Simulation summary

perovskite SrZrO3 with 6 Sn for Zr in 8 formula units, one quasi-random cell, stress-free, space group P21/m, pseudocubic axes a ≤ b ≤ c, single domain at 0 K and fixed strain
functional: r2SCAN+rVV10 with PBEsol's Born charges and ε∞
remark: not checked against measurements
c-axis relative permittivity between −1 and +1 MV/cm: 19.6
change in c-axis polarization from 0 to 1 MV/cm: 1.65 μC/cm2
charged energy density for a c-axis field of 1 MV/cm: 0.82 J/cm³

perovskite-phase BaZrO$_3$ with 2 nitrogen substituted for oxygen and 1 oxygen vacancy for every 8 formula units, most stable configuration found, fully relaxed, Pm symmetry, pseudocubic a ≤ b ≤ c, clamped single-domain values at 0 K
functional: r2SCAN+rVV10 with PBEsol's Born charges and ε∞
remark: not checked against measurements; functionals disagree on whether it's polar
relative permittivity ε$_r$ in the a direction from the D–E chord between ±1 MV/cm: 39.4
field-induced polarization along a at 1 MV/cm: 3.40 μC/cm2
stored energy density ∫E dP from 0 to 1 MV/cm along a: 1.69 J/cm³

perovskite BaTiO3 with 1 Ca for Ti and 1 O vacancy in 8 formula units, lowest arrangement found, stress-free, space group Pm, pseudocubic axes a ≤ b ≤ c, single domain at 0 K and fixed strain
functional: LDA
remark: the same calculation in r2SCAN+rVV10 missed its lab check; functionals give different space groups; the cell is polar, so this may be a frozen ferroelectric's response
relative permittivity ε$_r$ in the a direction from the D–E chord between ±1 MV/cm: 107
field-induced polarization along a at 1 MV/cm: 9.38 μC/cm2

perovskite (BaTiO$_3$)_8 cell with In occupying 1 and Nb occupying 1 of the Ti positions, Cm symmetry, lowest in energy of the configurations tested, zero-stress cell, axes a$_{pc}$ ≤ b$_{pc}$ ≤ c$_{pc}$, single domain at constant strain and 0 K
functional: LDA
remark: the same calculation in r2SCAN+rVV10 missed its lab check; seems to include a switch that may be irreversible; the cell is polar, so this may be a frozen ferroelectric's response
effective k value along b over ±1 MV/cm: 192
ΔP$_b$ at 1 MV/cm (stiffer polarity): 5.72 μC/cm2
volumetric capacitive energy density at 1 MV cm⁻¹ along b, for the field sign giving the smaller induced polarization: 2.58 J/cm³
P(1 MV/cm) − P(0) along the softer sense of b: 28.18 μC/cm2
energy-storage density W at E = 1 MV/cm (E ∥ b, softer polarity): 3.06 J/cm³

perovskite (SrZrO$_3$)_8 cell with Y occupying 1 and Ta occupying 1 of the Zr positions, most stable ordering found, relaxed to zero stress, space group P$\bar{1}$, pc axes ordered a ≤ b ≤ c, single domain at 0 K, clamped lattice
functional: r2SCAN+rVV10 with PBEsol's Born charges and ε∞
remark: not checked against measurements
relative permittivity ε$_r$ in the a direction from the D–E chord between ±1 MV/cm: 44.2
field-induced polarization along a at 1 MV/cm: 3.82 μC/cm2
stored energy density ∫E dP from 0 to 1 MV/cm along a: 1.90 J/cm³

perovskite BaTiO$_3$ supercell of 8 formula units with 1 Ti replaced by W and 1 Ba removed, most stable ordering found, relaxed to zero stress, space group R3m, pc axes ordered a ≤ b ≤ c, single domain at 0 K, clamped lattice
functional: r2SCAN+rVV10 with PBEsol's Born charges and ε∞
remark: this method missed its lab check; seems to include a switch that may be irreversible; the cell is polar, so this may be a frozen ferroelectric's response
c-axis relative permittivity between −1 and +1 MV/cm: 133
dielectric polarization induced by a c-axis bias of 1 MV/cm of the stiffer polarity: 5.42 μC/cm2
electrostatic energy density stored under a c-axis field of 1 MV/cm in the stiffer sense: 2.32 J/cm³
field-induced polarization at 1 MV/cm along c (softer field polarity): 17.97 μC/cm2
W$_{st}$ at 1 MV/cm (field along the softer of ±c): 7.48 J/cm³

Ruddlesden-Popper Sr4Zr3O10, (001) film at 0% biaxial strain, space group P21/c, the ideal Ruddlesden-Popper cell's axes a ≤ b, single domain at 0 K and fixed strain
functional: GGA-PBEsol
remark: not checked against measurements; the Ruddlesden-Popper cell can't hold tilts that may lower it
out-of-plane dielectric constant between fields of ±1 MV/cm: 22.3
field-induced polarization perpendicular to the film at 1 MV/cm: 1.88 μC/cm2
ESD (1 MV/cm, field normal to film): 0.94 J/cm³

anatase TiO2 with 1 Er for Ti and 1 Ta for Ti in 16 formula units, lowest arrangement found, stress-free, space group P1, the ideal anatase cell's axes a ≤ b, single domain at 0 K and fixed strain
functional: r2SCAN+rVV10 with PBEsol's Born charges and ε∞
remark: this method missed its lab check; the cell is polar, so this may be a frozen ferroelectric's response
effective k value along b over ±1 MV/cm: 61.7
ΔP$_b$ at 1 MV/cm (stiffer polarity): 5.35 μC/cm2
volumetric capacitive energy density at 1 MV cm⁻¹ along b, for the field sign giving the smaller induced polarization: 2.65 J/cm³
P(1 MV/cm) − P(0) along the softer sense of b: 5.40 μC/cm2
energy-storage density W at E = 1 MV/cm (E ∥ b, softer polarity): 2.67 J/cm³

anatase cell of 16 TiO$_2$ units with 1 Ga and 1 V occupying Ti positions, lowest-energy configuration found, relaxed to zero stress, space group P1, parent anatase axes with a ≤ b, single domain at 0 K and constant strain
functional: r2SCAN+rVV10 with PBEsol's Born charges and ε∞
remark: this method missed its lab check; the cell is polar, so this may be a frozen ferroelectric's response
relative permittivity ε$_r$ in the a direction from the D–E chord between ±1 MV/cm: 54.9
induced dipole moment per unit volume along a at 1 MV/cm (stiffer bias polarity): 4.46 μC/cm2
energy stored per unit volume at 1 MV/cm along a, in the less easily polarised sense: 2.21 J/cm³
P$_{ind}$ at 1 MV/cm along the more polarizable of +a and −a: 5.09 μC/cm2
a-axis stored energy density U at 1 MV/cm for the softer polarity: 2.68 J/cm³

perovskite SrZrO$_3$ supercell of 8 formula units with 1 Zr replaced by Sr and 1 O removed, minimum-energy configuration among those sampled, fully optimized, P1 symmetry, a ≤ b ≤ c in pseudocubic notation, monodomain, clamped-cell response at 0 K
functional: r2SCAN+rVV10 with PBEsol's Born charges and ε∞
remark: not checked against measurements; the cell is polar, so this may be a frozen ferroelectric's response
effective k value along b over ±1 MV/cm: 34.1
ΔP$_b$ at 1 MV/cm (stiffer polarity): 2.90 μC/cm2
volumetric capacitive energy density at 1 MV cm⁻¹ along b, for the field sign giving the smaller induced polarization: 1.44 J/cm³
P(1 MV/cm) − P(0) along the softer sense of b: 2.96 μC/cm2
energy-storage density W at E = 1 MV/cm (E ∥ b, softer polarity): 1.48 J/cm³

BaZrO$_3$ (perovskite, 8 f.u. cell, 1 Na in place of Ba, 1 F in place of O), minimum-energy configuration among those tried, full stress relaxation, space group 38, pseudocubic axes a ≤ b ≤ c, no domain walls, at 0 K, fixed strain
functional: LDA
remark: not checked against measurements; its symmetry isn't settled
effective k value along b over ±1 MV/cm: 73.7
ΔP$_b$ at 1 MV/cm (stiffer polarity): 4.94 μC/cm2
volumetric capacitive energy density at 1 MV cm⁻¹ along b, for the field sign giving the smaller induced polarization: 1.78 J/cm³
P(1 MV/cm) − P(0) along the softer sense of b: 7.93 μC/cm2
energy-storage density W at E = 1 MV/cm (E ∥ b, softer polarity): 1.92 J/cm³

SrTiO$_3$/SrHfO$_3$ superlattice (perovskite structure, (001) orientation), (1,3) stacking, σ = 0, Pc, pseudocubic setting, a ≤ b, single domain, 0 K, clamped (fixed-strain) response
functional: GGA-PBEsol
remark: not checked against measurements; the cell is polar, so this may be a frozen ferroelectric's response; omits the quantum motion that keeps real SrTiO3 non-polar
relative permittivity perpendicular to the layers, evaluated between ±1 MV/cm: 39.7
ΔP at 1 MV/cm normal to the layers, stiffer sense: 3.42 μC/cm2
energy density stored at 1 MV/cm normal to the layers, in the stiffer sense: 1.71 J/cm³
induced polarization at 1 MV/cm perpendicular to the layers, softer sense: 3.44 μC/cm2
energy density stored at 1 MV/cm normal to the layers, in the softer sense: 1.71 J/cm³

rutile-type TiO$_2$ with 1 Y and 1 V substituted on the Ti sublattice per 16-formula-unit cell, configuration: lowest energy found, geometry: stress-free, space group: P1, axes: ideal rutile with a ≤ b, single domain, 0 K, fixed strain
functional: r2SCAN+rVV10 with PBEsol's Born charges and ε∞
remark: this method missed its lab check; the rutile cell can't hold a distortion that may lower it; the cell is polar, so this may be a frozen ferroelectric's response; undoped rutile TiO2 comes out much too soft
c-axis relative permittivity between −1 and +1 MV/cm: 241
dielectric polarization induced by a c-axis bias of 1 MV/cm of the stiffer polarity: 18.40 μC/cm2
electrostatic energy density stored under a c-axis field of 1 MV/cm in the stiffer sense: 8.65 J/cm³
field-induced polarization at 1 MV/cm along c (softer field polarity): 24.04 μC/cm2
W$_{st}$ at 1 MV/cm (field along the softer of ±c): 12.09 J/cm³